Simulation summary

r²SCAN+rVV10 gives V_O with NH added near the interface between amorphous Al₂O₃ and monolayer MoS₂ (1.5 Å into the amorphous Al2O3 from interface 1) (remark: one site in one model; shallow levels aren't counted) a q (stable for all EF in the 1L-MoS₂ gap) of 0.00 e.
HISS predicts that an O dangling bond (backed by two Hf) with F in place of the O near the interface of amorphous HfO2 on monolayer MoS2 (1.2 Å into the amorphous HfO2 from interface 2) (remark: one site in one model; shallow levels aren't counted) has a q (stable for all EF in the 1L-MoS₂ gap) of 0.00 e.